Task: estimate the r²SCAN+rVV10 result for C5H13NO in P21/c.
Answer: N 2p orbital occupancy per atom 4.1 and occupied N 2p band centre relative to the VBM -3.87 eV

Q: What does r²SCAN+U give for monoclinic RbCoOs$_{2}$O$_{8}$ in C2/m, No. 12?
A: The Rb 4p orbital occupancy per atom is 6.0, the centroid of the occupied Rb 4p PDOS (E$_{F}$ = 0) is -10.90 eV, the Co 3d orbital occupancy per atom is 7.1, the centroid of the occupied Co 3d PDOS (E$_{F}$ = 0) is -4.05 eV, the Os 5d orbital occupancy per atom is 5.0 and the centroid of the occupied Os 5d PDOS (E$_{F}$ = 0) is -6.90 eV.

Task: estimate the r2SCAN meta-GGA result for RbBa(CO3)F in P-6m2.
Answer: Rb 4p orbital occupancy per atom 6.0, occupied Rb 4p band centre relative to the VBM -9.57 eV, Ba 5p orbital occupancy per atom 5.9, occupied Ba 5p band centre relative to the VBM -10.11 eV, C 2p orbital occupancy per atom 1.4 and occupied C 2p band centre relative to the VBM -5.39 eV

Q: What does r2SCAN meta-GGA give for monoclinic Zr$_{2}$Mo$_{4}$Zn$_{3}$C$_{3}$ in C2/c, No. 15?
A: The Zr 4d orbital occupancy per atom is 3.1, the centroid of the occupied Zr 4d PDOS (E$_{F}$ = 0) is -2.66 eV, the Mo 4d orbital occupancy per atom is 5.3, the centroid of the occupied Mo 4d PDOS (E$_{F}$ = 0) is -3.28 eV, the Zn 3d orbital occupancy per atom is 9.9 and the centroid of the occupied Zn 3d PDOS (E$_{F}$ = 0) is -7.20 eV.

Task: estimate the r2SCAN meta-GGA result for La8CoAu2 in C2/m.
Answer: Au 5d orbital occupancy per atom 9.4 and centroid of the occupied Au 5d PDOS (E$_{F}$ = 0) -4.92 eV

Q: What does r2SCAN meta-GGA give for monoclinic CoIr in Cm, No. 8?
A: The Co 3d orbital occupancy per atom is 7.7, the centroid of the occupied Co 3d PDOS (E$_{F}$ = 0) is -2.74 eV, the Ir 5d orbital occupancy per atom is 8.0 and the centroid of the occupied Ir 5d PDOS (E$_{F}$ = 0) is -3.74 eV.

Task: estimate the r2SCAN meta-GGA result for rhombohedral La$_{3}$Pd$_{7}$B$_{2}$ in R$\bar{3}$m, No. 166.
Answer: La 5d orbital occupancy per atom 2.1, centroid of the occupied La 5d PDOS (E$_{F}$ = 0) -2.68 eV, La 4f orbital occupancy per atom 0.2, centroid of the occupied La 4f PDOS (E$_{F}$ = 0) -2.34 eV, Pd 4d orbital occupancy per atom 9.1 and centroid of the occupied Pd 4d PDOS (E$_{F}$ = 0) -3.72 eV

Task: estimate the r2SCAN meta-GGA result for rhombohedral Sc$_{2}$MnZn$_{16}$ in R3m, No. 160.
Answer: Sc 3d orbital occupancy per atom 2.3, centroid of the occupied Sc 3d PDOS (E$_{F}$ = 0) -1.56 eV, Mn 3d orbital occupancy per atom 5.7, centroid of the occupied Mn 3d PDOS (E$_{F}$ = 0) -3.32 eV, Zn 3d orbital occupancy per atom 10 and centroid of the occupied Zn 3d PDOS (E$_{F}$ = 0) -7.84 eV

Task: estimate the r2SCAN meta-GGA result for ScTi6Sn4 in R-3m.
Answer: Sc 3d orbital occupancy per atom 1.9, centroid of the occupied Sc 3d PDOS (E$_{F}$ = 0) -1.55 eV, Ti 3d orbital occupancy per atom 2.9, centroid of the occupied Ti 3d PDOS (E$_{F}$ = 0) -1.53 eV, Sn 5s orbital occupancy per atom 1.4 and centroid of the occupied Sn 5s PDOS (E$_{F}$ = 0) -7.98 eV

Task: estimate the r2SCAN meta-GGA result for tetragonal W$_{2}$Mn$_{5}$SiB$_{2}$ in P4/mbm, No. 127.
Answer: W 5d orbital occupancy per atom 4.9, centroid of the occupied W 5d PDOS (E$_{F}$ = 0) -3.39 eV, Mn 3d orbital occupancy per atom 6.0, centroid of the occupied Mn 3d PDOS (E$_{F}$ = 0) -2.38 eV, Si 3p orbital occupancy per atom 2.9 and centroid of the occupied Si 3p PDOS (E$_{F}$ = 0) -4.65 eV

Q: What does r²SCAN+U give for NaV3O7 in C2?
A: The V 3d orbital occupancy per atom is 2.9, the occupied V 3d band centre relative to the VBM is -4.32 eV, the O 2p orbital occupancy per atom is 4.8 and the occupied O 2p band centre relative to the VBM is -4.08 eV.

Task: estimate the r2SCAN meta-GGA result for orthorhombic La$_{2}$ScGe$_{2}$ in Immm, No. 71.
Answer: Ge 4s orbital occupancy per atom 1.4, centroid of the occupied Ge 4s PDOS (E$_{F}$ = 0) -8.22 eV, Ge 4p orbital occupancy per atom 3.0 and centroid of the occupied Ge 4p PDOS (E$_{F}$ = 0) -2.08 eV